Simulation summary

When the (110) surface of Al2Ag2Sr [P4/nmm] (4.4 Å slab) is calculated with HSE12s, the electron work function is 3.4 eV.